Crystal  Space group  Functional  Mean atomic volume [Å³/atom]
CuNb₂F₁₂  P1̄, No. 2  r2SCAN+U  13.9